Computed values

At the r2SCAN+rVV10 level, glassy Ta0.54Ge0.26Ti0.2Ox (remark: a learned potential made the glass) shows a harmonic cV at 100 K of 0.152 J/(g K), a harmonic cV at 150 K of 0.226 J/(g K), a harmonic cV at 200 K of 0.284 J/(g K), a harmonic cV at 250 K of 0.329 J/(g K), a harmonic cV at 300 K of 0.363 J/(g K) and a harmonic cV at 400 K of 0.409 J/(g K).

According to r2SCAN+rVV10, amorphous Si30Sn27Ga23In20 oxide (remark: a learned potential made the glass) has a harmonic cV at 500 K of 0.550 J/(g K) and a harmonic cV at 600 K of 0.574 J/(g K).

At the r2SCAN+rVV10 level, glassy In–As–Se (17 at.% In, 26 at.% As and 57 at.% Se) (remark: a learned potential made the glass) shows a harmonic cV at 100 K of 0.214 J/(g K), a harmonic cV at 150 K of 0.252 J/(g K), a harmonic cV at 200 K of 0.270 J/(g K), a harmonic cV at 250 K of 0.279 J/(g K), a harmonic cV at 300 K of 0.284 J/(g K) and a harmonic cV at 400 K of 0.290 J/(g K).

At the r2SCAN+rVV10 level, amorphous Ge28As21Se51 (remark: a learned potential made the glass) shows a harmonic cV at 100 K of 0.220 J/(g K), a harmonic cV at 150 K of 0.267 J/(g K), a harmonic cV at 200 K of 0.289 J/(g K), a harmonic cV at 250 K of 0.302 J/(g K), a harmonic cV at 300 K of 0.309 J/(g K) and a harmonic cV at 400 K of 0.316 J/(g K).

At the r2SCAN+rVV10 level, glassy Sn0.56Si0.23In0.21Ox (remark: a learned potential made the glass) shows a harmonic cV at 500 K of 0.492 J/(g K) and a harmonic cV at 600 K of 0.512 J/(g K).

According to r2SCAN+rVV10, glassy Hf0.58Al0.25Ta0.17Ox (remark: a learned potential made the glass) has a harmonic cV at 100 K of 0.123 J/(g K), a harmonic cV at 150 K of 0.187 J/(g K), a harmonic cV at 200 K of 0.240 J/(g K), a harmonic cV at 250 K of 0.281 J/(g K), a harmonic cV at 300 K of 0.312 J/(g K) and a harmonic cV at 400 K of 0.352 J/(g K).

According to r2SCAN+rVV10, glassy AlTaOx (Al:Ta = 76:24) (remark: a learned potential made the glass) has a harmonic cV at 500 K of 0.628 J/(g K) and a harmonic cV at 600 K of 0.659 J/(g K).

At the r2SCAN+rVV10 level, amorphous La61Si22Al11Zr6 oxide (remark: a learned potential made the glass) shows a harmonic cV at 100 K of 0.185 J/(g K), a harmonic cV at 150 K of 0.265 J/(g K), a harmonic cV at 200 K of 0.323 J/(g K), a harmonic cV at 250 K of 0.366 J/(g K), a harmonic cV at 300 K of 0.397 J/(g K) and a harmonic cV at 400 K of 0.440 J/(g K).

At the r2SCAN+rVV10 level, glassy Al-Si-Ca-O-N (cation ratio Al:Si:Ca = 40:40:20, N/(N+O) = 0.28) (remark: a learned potential made the glass) shows a harmonic cV at 500 K of 0.950 J/(g K) and a harmonic cV at 600 K of 1.00 J/(g K).

At the r2SCAN+rVV10 level, glassy Si-Al-B-O-N (cation ratio Si:Al:B = 68:26:6, N/(N+O) = 0.45) (remark: a learned potential made the glass) shows a harmonic cV at 100 K of 0.209 J/(g K), a harmonic cV at 150 K of 0.367 J/(g K), a harmonic cV at 200 K of 0.508 J/(g K), a harmonic cV at 250 K of 0.629 J/(g K), a harmonic cV at 300 K of 0.731 J/(g K) and a harmonic cV at 400 K of 0.884 J/(g K).

At the r2SCAN+rVV10 level, amorphous Ge36Si14Se50 (remark: a learned potential made the glass) shows a harmonic cV at 100 K of 0.228 J/(g K), a harmonic cV at 150 K of 0.279 J/(g K), a harmonic cV at 200 K of 0.306 J/(g K), a harmonic cV at 250 K of 0.322 J/(g K), a harmonic cV at 300 K of 0.332 J/(g K) and a harmonic cV at 400 K of 0.343 J/(g K).

At the r2SCAN+rVV10 level, glassy Ge–Te–Se (34 at.% Ge, 15 at.% Te and 51 at.% Se) (remark: a learned potential made the glass) shows a harmonic cV at 100 K of 0.207 J/(g K), a harmonic cV at 150 K of 0.246 J/(g K), a harmonic cV at 200 K of 0.265 J/(g K), a harmonic cV at 250 K of 0.275 J/(g K), a harmonic cV at 300 K of 0.281 J/(g K) and a harmonic cV at 400 K of 0.288 J/(g K).

At the r2SCAN+rVV10 level, amorphous Si81La14Al5 oxynitride with 19% N (remark: a learned potential made the glass) shows a harmonic cV at 100 K of 0.211 J/(g K), a harmonic cV at 150 K of 0.332 J/(g K), a harmonic cV at 200 K of 0.434 J/(g K), a harmonic cV at 250 K of 0.520 J/(g K), a harmonic cV at 300 K of 0.591 J/(g K) and a harmonic cV at 400 K of 0.698 J/(g K).

According to r2SCAN+rVV10, glassy antimony-tellurium-sulfur (40 at.% Sb, 10 at.% Te and 50 at.% S) (remark: a learned potential made the glass) has a harmonic cV at 100 K of 0.213 J/(g K), a harmonic cV at 150 K of 0.257 J/(g K), a harmonic cV at 200 K of 0.281 J/(g K), a harmonic cV at 250 K of 0.294 J/(g K), a harmonic cV at 300 K of 0.302 J/(g K) and a harmonic cV at 400 K of 0.310 J/(g K).

According to r²SCAN, a-Ti–Al–W–Ta (39 at.% Ti, 30 at.% Al, 25 at.% W and 6 at.% Ta) (remark: a learned potential made the glass; some cells are partly ordered) has a harmonic cV at 500 K of 0.288 J/(g K) and a harmonic cV at 600 K of 0.291 J/(g K).

At the r2SCAN+rVV10 level, amorphous Si71H29 at 2.056 g/cm³ (remark: a learned potential made the glass) shows a harmonic cV at 100 K of 0.315 J/(g K), a harmonic cV at 150 K of 0.491 J/(g K), a harmonic cV at 200 K of 0.637 J/(g K), a harmonic cV at 250 K of 0.748 J/(g K), a harmonic cV at 300 K of 0.829 J/(g K) and a harmonic cV at 400 K of 0.934 J/(g K).

At the r²SCAN level, a-Zr–Cu–Ni–Al–Ti (52.5 at.% Zr, 17.9 at.% Cu, 14.6 at.% Ni, 10 at.% Al and 5 at.% Ti) (remark: a learned potential made the glass) shows a harmonic cV at 100 K of 0.227 J/(g K), a harmonic cV at 150 K of 0.279 J/(g K), a harmonic cV at 200 K of 0.303 J/(g K), a harmonic cV at 250 K of 0.316 J/(g K), a harmonic cV at 300 K of 0.324 J/(g K) and a harmonic cV at 400 K of 0.331 J/(g K).

At the r2SCAN+rVV10 level, glassy tin zinc indium oxide (Sn0.56Zn0.23In0.21O1.665) (remark: a learned potential made the glass) shows a harmonic cV at 100 K of 0.170 J/(g K), a harmonic cV at 150 K of 0.248 J/(g K), a harmonic cV at 200 K of 0.309 J/(g K), a harmonic cV at 250 K of 0.355 J/(g K), a harmonic cV at 300 K of 0.387 J/(g K) and a harmonic cV at 400 K of 0.429 J/(g K).

According to r2SCAN+rVV10, glassy Ge–As–Se (30 at.% Ge, 5 at.% As and 65 at.% Se) (remark: a learned potential made the glass) has a harmonic cV at 100 K of 0.216 J/(g K), a harmonic cV at 150 K of 0.262 J/(g K), a harmonic cV at 200 K of 0.285 J/(g K), a harmonic cV at 250 K of 0.298 J/(g K), a harmonic cV at 300 K of 0.306 J/(g K) and a harmonic cV at 400 K of 0.313 J/(g K).

At the r2SCAN+rVV10 level, glassy Ge–Te–Se (5 at.% Ge, 85 at.% Te and 10 at.% Se) (remark: a learned potential made the glass) shows a harmonic cV at 500 K of 0.206 J/(g K) and a harmonic cV at 600 K of 0.206 J/(g K).

According to r2SCAN+rVV10, amorphous Hf80Lu12Ti8 oxide (remark: a learned potential made the glass) has a harmonic cV at 500 K of 0.331 J/(g K) and a harmonic cV at 600 K of 0.342 J/(g K).

At the r2SCAN+rVV10 level, glassy Ge–Si–Te (26 at.% Ge, 23 at.% Si and 51 at.% Te) (remark: a learned potential made the glass) shows a harmonic cV at 100 K of 0.187 J/(g K), a harmonic cV at 150 K of 0.221 J/(g K), a harmonic cV at 200 K of 0.240 J/(g K), a harmonic cV at 250 K of 0.251 J/(g K), a harmonic cV at 300 K of 0.258 J/(g K) and a harmonic cV at 400 K of 0.265 J/(g K).

According to r2SCAN+rVV10, amorphous Ge18Se29Te27S26 (remark: a learned potential made the glass) has a harmonic cV at 500 K of 0.308 J/(g K) and a harmonic cV at 600 K of 0.311 J/(g K).

At the r2SCAN+rVV10 level, glassy Ga–As–Te (10 at.% Ga, 16 at.% As and 74 at.% Te) (remark: a learned potential made the glass) shows a harmonic cV at 500 K of 0.218 J/(g K) and a harmonic cV at 600 K of 0.218 J/(g K).